We ran HSE06 on the (010) surface plane of monoclinic Ge1 Sb2 Sn1 Te5 (#8) (thickness t = 6.1 Å) and found that its calculated lowest direct band-gap energy E_dir is 0.772 eV.

We ran SCAN on the (11-20) surface plane of trigonal C2 Si1 (#156) (thickness t = 8.8 Å) and found that its CBM depth below vacuum is 4.88 eV.

We ran PBE+D4 on orthorhombic Al4 B1 Sb5 (#44) (remark: doubtful: it includes the strain energy of another functional's geometry) and found that its formation energy from the elements is 0.09 eV/atom.

When a Va_In (q = 0) center in orthorhombic Al1 In1 N4 Sc2 (#25) (32-atom supercell) is calculated with vdW-DF2 (remark: doubtful: the moment doesn't fit the electron count, so bands are partly filled on this k-mesh), the total spin moment ms of the cell is 2.455 μ_B and the maximum atom-resolved spin moment is 0.312 μ_B.